{"formula": "sapphire (aluminum oxide)", "case": "defect pair of a carbon-for-aluminum substitution and a zirconium-for-aluminum substitution, charge -1, spin 1/2, about C1 symmetry, nucleus: Al with 6 O at 1.81 to 1.97 Å, 2.68 Å from the atom with the most spin", "xc": "DD-PBE0 on HSE06 geometries", "remark": "this charge is never the stable one; the isotropic part lacks core polarization", "isotropic component of the aluminum-27 hyperfine interaction [MHz]": 57.0, "²⁷Al anisotropic hyperfine constant b (A∥ = a + 2b) [MHz]": 2.89}
{"formula": "aluminum nitride (AlN)", "case": "defect pair of an yttrium-for-aluminum substitution and a nitrogen self-interstitial, charge +1, spin 1, about C1 symmetry, nucleus: Al with 4 N at 1.81 to 1.86 Å, 1.81 Å from the atom with the most spin", "xc": "r2SCAN on HSE06 geometries", "remark": "the isotropic part lacks core polarization", "isotropic component of the aluminum-27 hyperfine interaction [MHz]": 8.54, "²⁷Al anisotropic hyperfine constant b (A∥ = a + 2b) [MHz]": 3.74}